Computed values

r2SCAN predicts that the (100) surface of tetragonal Ti₄ON₄ in I4/m has a surface energy of 1.4 J/m².